Computed values

rev-vdW-DF2 gives Cu adatom on a freestanding 2H-WSe<sub>2</sub> monolayer (remark: not checked against measurements) a binding energy of the free neutral atom to the sheet (positive if bound) of 1.01 eV.